## Cd<sub>4</sub>ZnSeTe<sub>4</sub>(010) surface (Cm, No. 8), 6.7 Å film
DFT (LDA) results
E<sub>vac</sub> − E<sub>VBM</sub>: 5.5 eV

## LaIrO4 (P21/c), (001) surface, 11.1 Å film
BEEF-vdW results
density of states within about 0.2 eV of the Fermi energy: 0.581 states/eV per atom

## LiPoO2Br (P21/m), (010) surface, 8.2 Å film
hybrid DFT (HSE06) results
mean distance to the closest neighbouring atom: 2.070 angstrom
distance between the top and bottom atomic planes of the slab: 6.324 angstrom
shortest interatomic distance: 1.863 angstrom

## Ca2Pt4ZnSi3 (P-4m2), neutral Ca-on-Zn antisite, 40-atom cell, from the pure elements
DFT (r2SCAN) results
formation energy: 0.6 eV

## NbOCl<sub>2</sub>Br (C2, No. 5)
DD-r2SCANH results
theoretical maximum gap around the Fermi energy: 4.318 eV
theoretical gap between the highest occupied and lowest unoccupied levels: 4.318 eV

## Pd5Ag4 (I4/mmm), neutral Ag vacancy, 27-atom cell
TM results
density of states within about 0.4 eV of the Fermi energy: 0.768 states/eV per atom

## intermetallic Nb<sub>3</sub>Ir<sub>4</sub>Zn (P4/mmm, No. 123), iridium-site ruthenium (Ru<sub>Ir</sub>) (next to 4 Ir and 8 Nb), 1 in 16
r2SCAN+rVV10 results
density of states within about 0.4 eV of the Fermi energy: 0.755 states/eV per atom

## Cu<sub>3</sub>Nb<sub>2</sub>O<sub>8</sub> (copper niobium oxide) (P-1, No. 2), copper-site beryllium (Be<sub>Cu</sub>) (site 1 of 2), 1 in 6
DFT (PBEsol) results
remark: not the ground state; doubtful: the moment doesn't fit the electron count, so bands are partly filled on this k-mesh
density of states within about 0.4 eV of the Fermi energy: 0.248 states/eV per atom
spin polarisation near the Fermi level: -4.09 %
total magnetization of the cell: 4.253 μ_B
highest spin moment of any atom: 0.531 μ_B